Crystal; Symmetry; System; Functional; Remark; Result
SiCl3OCH(CH2N(CH3)2)(CH3) adsorbed on Ni/Si-terminated NiSi(111); -; -; rev-vdW-DF2; this method missed its lab check; "adsorption energy (negative values indicate binding) -1.49 eV; formation energy (against CH4(g), NH3(g), H2O(g), SiH4(g), HCl(g) and H2(g)) -0.32 eV"
Si–N bond cleavage in the silicon oxynitride cluster model Si(OSiH3)2(NH2)-NHSiH3 by HF together with H3O⁺ in aqueous solution; -; associative mechanism, 3 additional explicit waters, preformed etchant complex at 1 mol/L; r2SCAN-D4/SMD//B3LYP-D4; this method missed its lab check; "ΔG_RC relative to isolated reactants (T = 25 °C) -10.3 kJ/mol; Gibbs free energy of the first transition state (Si-F bond formation and 2 H transfers) relative to the separated reactants at 25 °C 2.7 kJ/mol; Gibbs free energy of the first intermediate (adduct) relative to the separated reactants at 25 °C -48.4 kJ/mol; free energy of the hydrogen-transfer transition state TS2 with respect to the isolated reactants at 25 °C -35.6 kJ/mol; Gibbs free energy of the second intermediate (adduct) relative to the separated reactants at 25 °C -49.9 kJ/mol; ΔG(TS3, Si–O formation) vs. separated reactants at 25 °C -33.9 kJ/mol"
amorphous oxide of Ga and Zn in the atomic ratio 1:2; -; "H that isn't a hydroxyl's at interstitial H (charge 0; with a neutral H atom or a hole on O)"; LAK on r2SCAN geometries; "not checked against measurements; a learned potential made the glass; such forms are almost never the stable ones; some sites aren't minima in HSE06; some sites ionize in HSE06"; "⟨a_iso(¹H)⟩ over 8 sites 683 MHz; min a_iso(¹H) over 8 sites 275 MHz; ¹H Fermi contact hyperfine coupling (highest of 8 sites) 1007 MHz; 1σ width of the distribution of ¹H isotropic hyperfine couplings over 8 sites 234 MHz"
clean Mo(110) surface; -; "reaction MoO2Cl2 → MoOCl2* + O* at a full inhibitor layer of N,N-dimethylaniline (bound by PhNMe2 → C8H10N* + ½ H2; 2.0 per nm²), lateral cell area: 1.54 nm²"; rev-vdW-DF2//r2SCAN+rVV10; "not checked against measurements; an unconfirmed saddle"; "ΔE_TS (vs. separated reactants) -2.09 eV; activation barrier from the adsorbed state 0.55 eV; increase in TS energy caused by the inhibitor, relative to the uninhibited surface, each at its best site 2.55 eV"
rutile TiO2; -; (111) film at -0.5% biaxial strain, space group C2/m, the ideal rutile cell's axes a ≤ b; GGA-PBEsol; "not checked against measurements; its symmetry isn't settled"; "unit cell parameter a 4.577 angstrom; unit-cell edge length b 4.577 angstrom; length of lattice vector c 2.940 angstrom; V/f.u. 30.79 Å3; maximum deviation from 90° of the angles between lattice vectors 0.3 °"
supported Ir_5 cluster on bare TiN(111), Ti-terminated; -; lowest total energy among the structures sampled, no cluster-surface reaction; GGA-PBEsol; "the same calculation in r2SCAN+rVV10 missed its lab check; includes a change of the slab's own moment; a larger cell may hold a lower, longer shape; the slab's magnetism may be an artefact"; "E_f/atom, referenced to the bulk metal -0.34 eV; average binding energy per atom of the supported cluster, free-atom reference (positive = bound) 8.72 eV; E_frag (3 + 2 atoms, fragments adsorbed) 0.19 eV"
amorphous Al2O3 with 7.2 OH per nm², carrying the product of MoF6 → MoF5* + F* (with one of the surface's O pulled off it and onto the Mo in the product's settled form, so that the unit has no bond to the surface); -; reaction MoOF5* + H2 → MoHF5(OH)*, 1.11 nm² cell, gas at 10 Pa; transition-state theory on r2SCAN+rVV10; "not checked against measurements; one patch of a glass that a learned potential made; the precursor's own reaction is doubtful; the slab has a lower form; with estimated vibrations"; "log₁₀ of the Arrhenius prefactor for the surface reaction starting from the adsorbed state, in s⁻¹, at 250 °C 10.9; common logarithm of the forward reaction rate coefficient (per second, from the adsorbed state) at 250 °C -10.4"
gaseous Sn(OH)(Me-amd)⁺; -; doublet, cation of: (N,N'-dimethylacetamidinato)(hydroxo)tin; ωB97X-D3(BJ); -; "Sn–O interatomic distance 1.968 angstrom; centre-to-ligand Sn–N distance 2.355 angstrom; N–Sn–N valence angle 55 °; angle N-Sn-O 83 °"
a-In–Ga–Zn–O with cation ratio In:Ga:Zn = 3:2:1; -; "In atom (bonded to 5 O; 2.56 Å from the defect) at an O vacancy holding one H (charge +1; as H on metal; the missing O was bonded to 2 In and 2 Ga; nearest metals In at 2.0 Å, Ga at 2.3 Å, In at 2.3 Å, Ga at 2.4 Å and In at 2.9 Å)"; LAK on r2SCAN geometries; "such values missed their lab check, which had only other elements; a learned potential made the glass"; ¹¹⁵In quadrupole coupling C_Q (eQV_zz/h) 70 MHz
Re4 Si2 Y1; P4_2/mnm, #136; geometry optimized at the r²SCAN level; HSE06 + Boltzmann transport with a constant mean free path; "the same calculation in r2SCAN missed its lab check; so anisotropic that a polycrystal's value can lie far from the mean"; "Hall carrier density at 295 K from the absolute value of the average Hall coefficient 6.34 ×10²² cm⁻³; μ_H/λ at 295 K (mean free path λ in nm) 0.522 cm² V⁻¹ s⁻¹"
a-In–Ga–Zn–O with cation ratio In:Ga:Zn = 1:4:1; -; "Ga atom (neighbours O at 1.80, 1.80, 1.89 and 1.89 Å; nearest metal Ga at 3.06 Å; 4.73 Å from the defect) at an O vacancy (charge +1; the missing O was bonded to 1 In, 1 Ga and 1 Zn; nearest metals In at 2.0 Å, Ga at 2.1 Å, Zn at 2.2 Å, Ga at 3.3 Å and Ga at 3.7 Å)"; r2SCAN meta-GGA; "not checked against measurements; a learned potential made the glass; this method's Ga and In couplings were 30 to 70% too small in two measured radicals; the isotropic part lacks core polarization; this form is never the stable one in HSE06"; "⁶⁹Ga Fermi-contact hyperfine constant 59.8 MHz; smallest-magnitude principal value of the ⁶⁹Ga hyperfine tensor 57.3 MHz; intermediate-magnitude principal value of the ⁶⁹Ga hyperfine tensor 57.7 MHz; largest-magnitude principal value of the ⁶⁹Ga hyperfine tensor 64.3 MHz"
gas-phase reaction Al(C2H5)2I → Al(C2H5)(CH2)I + CH3; -; -; ωB97M(2)//PBE0-D3(BJ); not checked against measurements; molar enthalpy of reaction at 298 K 351.5 kJ/mol
interstitial hydrogen in amorphous indium zinc oxide (In:Zn = 2:1); -; simulation cell of 168 atoms, sample ID 5; HSE06 hybrid DFT; "a learned potential made the glass; not checked against measurements; the RPA puts such levels lower in energy"; depth of the (+1/-1) level below the conduction band edge with each charge state at its most stable site and only the hydride counted at -1 -1.12 eV
Sn(H3SiO4)(OH)5²⁻ ion in water solution; -; "octahedral, singlet, ligand bound by 1 O, protonated at O ×3; ligand, in any protonation state: silicate"; ωB97M-V/SMD//B3LYP-D4 with no outer waters; -; "HOMO energy -10.027 eV; lowest unoccupied MO energy (orbital may be spatially diffuse) 0.532 eV; implicit solvation energy -851.0 kJ/mol; μ (center-of-mass origin) 6.68 D"
polar orthorhombic (Pca21) HfO2 with Sn on 6.25% of the cation sites; -; Hf30Sn2O64 SQS (one configuration), (001) film, in-plane strain +2% biaxial, single domain, long axis labelled 1, polarization axis labelled 3 with its sense taken from the fluorite parent; r2SCAN+rVV10; not checked against measurements; piezoelectric strain coefficient d33,f of a clamped thin film, normal to the film plane -6.56 pm/V
Hf0.5Zr0.5O2 with the monoclinic P21/c structure, Mg acceptors on 3.12% of the cation sublattice, O-site vacancies (1.56%) providing charge compensation; -; ε_xx = ε_yy = 0% referred to the polar phase's (111) plane, this phase's own lowest-energy orientation, one SQS realization, Zr16Hf15MgO63; r2SCAN+rVV10; the monoclinic phase is strongly distorted; "O effective coordination number 3.2; mean interatomic distance from O to its bonded neighbors 2.124 angstrom"